1. tantalum disilicide (TaSi$_{2}$) in P6$_{2}$22, Cl interstitial defect, another low site, Cl next to 5 Si and 2 Ta, host Si displaced off the lattice sites, 0.87 Å from the nearest ideal Si site: r2SCAN meta-GGA lowest of the three local vibrational mode energies of Cl (host atoms fixed) 31 meV, intermediate ħω of the three localized Cl modes in a rigid host lattice 47 meV, highest Cl vibrational frequency ħω in the rigid-lattice approximation 52 meV